[RPBE] orthorhombic Mo₂C [Pbcn], ζ-Fe₂N type, a < c < b, shear system (010)[001] with the other five stress components relaxed: true shear stress at a shear strain of 1.4% = 1.99 GPa, true shear stress at a shear strain of 3.5% = 4.94 GPa, true shear stress at a shear strain of 7% = 9.48 GPa, true shear stress at a shear strain of 10.5% = 13.2 GPa, true shear stress at a shear strain of 14% = 15.9 GPa, true shear stress at a shear strain of 17.5% = 17.8 GPa
[a mean-field microkinetic model on optB88-vdW//rev-vdW-DF2 (worse than guessing on published processes)] thermal ALD of RhAl on Al/Rh-terminated RhAl(110) from RhH(PF3)4, then AlH3(N(CH3)3), doses: 10 Pa for 2 s then 100 Pa for 10 s, with 5 s purges (remark: this model missed its lab check; growth from the precursor alone may be false; saturation is unsure, as dense layers rebuild the surface; the cycles deposit an excess of the co-reactant's metal, with solid C favoured; the co-reactant alone keeps depositing its own metal): net number of Rh atoms deposited per unit area per cycle at 300 °C = 0.0090 atoms/nm²
[r2SCAN] orthorhombic TiSi₂ [Cmcm], Ni replacing Si (Ni_Si), lowest-energy inequivalent site (remark: not checked against measurements): defect formation energy of dissolved Ni, chemical potentials fixed by bulk Ni and bulk Si = -0.57 eV
[r2SCAN+rVV10] F2 adsorbed on bare Ni(111), coverage 1.20 per nm², reacted: split into 2 × F (on Ni), 1 F-F bond opened (remark: this method missed its lab check): reactive adsorption energy from the gas (negative if exothermic) = -6.88 eV
[HSE06-D3(BJ)//r2SCAN+rVV10] fluorinated anatase TiO₂(101) with an F coverage of 10.3 nm⁻², reaction Ti* + 4 F* + H2(g) → Ti vacancy + TiHF3(g) + HF(g) at a top Ti atom (originally bonded to 4 O and 2 F), surface unit cell of 1.16 nm² (remark: r2SCAN+rVV10 missed its lab check on which materials etch): overall reaction energy per atom removed = 5.44 eV
[ωB97M-V/SMD//B3LYP-D4] aqueous acid attack by H₃O⁺ on cluster-modeled low-k organosilicate (Si(CH₃)(OH)₂-OSiH₃) with hydrolytic Si-O bond rupture, 1 M etchant, 4 more waters treated explicitly, associative channel (remark: this method missed its lab check; probably too high, as the hydronium must stay beside the bond): G_rel of the reactant complex (RC) at 25 °C, with the infinitely separated reactants set to zero = 22.6 kJ mol⁻¹, relative Gibbs energy of the intermediate adduct (25 °C, separated reactants taken as zero) = 81.2 kJ mol⁻¹, Gibbs free energy of TS2 (Si–O bond cleavage with H transfer) relative to the separated reactants at 25 °C = 83.1 kJ mol⁻¹, product-complex free energy at 25 °C, referenced to the free reactants = 44.2 kJ mol⁻¹
[r2SCAN + a Boltzmann size-effect model] CoPtO2 [R-3m], (10-11) top surface, current in that plane and perpendicular to [-12-10], single crystal with fully diffuse surfaces (remark: not checked against measurements; its bulk resistivity comes from a calculation that missed its lab check): 295 K resistivity of a square nanowire, 5 nm × 5 nm cross-section = 143000 micro-ohm cm, 295 K resistivity of a square nanowire, 10 nm × 10 nm cross-section = 73500 micro-ohm cm, 295 K resistivity of a square nanowire, 20 nm × 20 nm cross-section = 38700 micro-ohm cm
[harmonic transition-state theory on optB88-vdW//rev-vdW-DF2] the reaction Ti(HI)(NH)I3* → Ti(NH)I3* + HI* on N/Ti-terminated TiN(100) (remark: the same calculation in rev-vdW-DF2 missed its lab check on barriers): log10 kf(200 °C) in s⁻¹ = 12.4, log10 kf(300 °C) in s⁻¹ = 12.5, log10 kf(400 °C) in s⁻¹ = 12.6
[LAK on r2SCAN geometries] As-substituted SnO₂ (P42/mnm, 2.08% of the Sn sublattice, dopant concentration 5.7×10²⁰ cm⁻³), periodically doped with neutral impurities, r2SCAN cell parameters from before doping, excluding SOC (remark: not checked against measurements): electron–dopant scattering potential (rms matrix element × cell volume) for states 0.57 Å⁻¹ apart and 1.07 eV from the band edge = 250 eV Å³
[r2SCAN] amorphous In-Ga oxide (In:Ga = 1:2), Ga atom (bonded to 5 O; to 4 O without the defect; 3.71 Å from the defect) at interstitial H (charge +1; as a hydroxyl; nearest metals Ga at 2.6 Å, Ga at 2.6 Å, Ga at 2.7 Å, Ga at 3.1 Å and In at 3.3 Å) (remark: such values missed their lab check; a learned potential made the glass; includes a lasting rearrangement of the glass): ⁷¹Ga QCC (C_Q) = -26.0 MHz, ηQ = 0.45
[r2SCAN with a full core hole] a-GaZnO (Ga:Zn = 1:2), O atom (neighbours Ga at 1.83 Å (which has 4 O), Zn at 1.88 Å (4 O), Zn at 1.92 Å (4 O); 3.75 Å from the defect) at an O vacancy (charge +2; the missing O was bonded to 1 Ga and 2 Zn; nearest metals Zn at 2.4 Å, Ga at 2.4 Å, Zn at 3.0 Å, Zn at 3.2 Å and Zn at 3.5 Å) (remark: such values missed their lab check; a learned potential made the glass): O K-edge XANES onset shift (same atom, with defect minus without) = -0.49 eV, O K-edge NEXAFS centroid shift referenced to the same atom without the defect = 0.16 eV
[ωB97X-D3(BJ)] oxidative addition (OA) saddle point of the gas-phase reaction Mo(CH₂CHCHCH₂)₂ + CH₃CH₂I → Mo(CH₂CHCHCH₂)₂(C₂H₅)I, singlet reaction channel: d(C–I) of the breaking bond = 2.13 angstrom, MBO(C–I) for the breaking bond = 0.98, bond-forming Mo···C distance = 2.97 angstrom, Mayer bond order between the bond-forming Mo and C atoms = 0.10, bond-forming Mo···I distance = 2.73 angstrom, Mayer bond order between the bond-forming Mo and I atoms = 0.55
[r2SCAN] cubic AlSb [F4̄3m], silicon on the antimony sublattice at the Sb-core 30° Shockley partial dislocation, Burgers vector 1/6⟨112⟩, line along ⟨110⟩, glide plane (111), core structure: glide set, with its core atoms paired along the line, one defect per 17.5 Å of line: Si nearest-neighbour distance at the dislocation core (q = -1) = 2.43 angstrom, Löwdin charge on Si at the dislocation core in charge state -1 = -0.23 e, distance r from the core center, most stable site, charge state -1 = 1.1 angstrom, excess Voronoi volume, in the undecorated dislocation core, of the lowest-energy site for defect charge -1 = 8.3 %
[r2SCAN] Ru [P63/mmc], cleavage through a sheet of Ta on Ru sites in the (0001) plane, 15.79 Ta per nm² or 1 per primitive cell of the plane, neutral cell, cut between atomic planes 2.13 Å apart, with Ta in the crystal before cleaving (remark: may be of another magnetic state): Ta Bader charge = 0.59 e, shortest Ta-Ta interatomic distance = 2.704 angstrom, sheet-normal dilatation = 0.42 angstrom
[RPBE on rescaled r2SCAN geometries] tetragonal NbP [I4₁md], self-supporting film (orientation (100), thickness 0.67 nm), 4 atomic planes, ordered array of 2.6 Cl adatoms per nm² on the upper surface, at 300 K, current flow in the [010] direction (remark: not checked against measurements): ballistic conductance per unit width = 3.28 G₀/nm, specific ballistic conductance Gb/A = 0.378 ×10¹⁵ S/m², ballistic conductance per unit area relative to bulk = 6.09, conductivity ratio σ/σ_bulk assuming equal, constant relaxation times = 3.21, ballistic conductance normalized to the clean-film value in the same crystallographic direction = 0.803
[PBEsol] Nd-doped polar orthorhombic HfO₂ (Pca2₁) with Nd on 6.25% of cation sites and charge-compensating vacancies on 1.56% of O sites, polar-phase (111) in-plane lattice, ε∥ = -2%, this phase in its lowest-energy epitaxial orientation, single quasirandom Hf₃₀Nd₂O₆₃ supercell (remark: not checked against measurements): energy referenced to the polar Pca21 film = -0.9 meV per formula unit